DFT results

Ge₄SSe₂Te in Pm, Pm configuration, 67% heteroatomic pairs by PBE0@PBE → computed bandgap 1.56 eV